PBEsol ΔSCF on r2SCAN+rVV10 geometries predicts that a surface Hf atom (bonded to 6 O, and to C of the adsorbate; 1.4 Å below the adsorbate-free surface's top heavy atom) beside intact adsorbed acetylacetone (enol) on clean (-111) face of HfO2 in the monoclinic phase (at a coverage of 0.76/nm²) (remark: its lab check passed, but had no case like this; its calibration, in a metal, may not carry over; at best metastable, as a reacted form is lower; less sure for a transition metal in a compound) has an EB(Hf 4f7/2) (adsorbate-free surface E_vac = 0, calibrated to one experimental line) of 21.25 eV.